First-principles data

Crystal; Space group; System; Theory; Atomic volume [Å³ per atom]
orthorhombic Cd₃MnTe₄; Pmm2; -; MACE-MPA-0 (machine-learned potential); 36
orthorhombic HfTa₂W₂C₅; Imm2; uniaxial [010] strain of -1.2%; r2SCAN; 11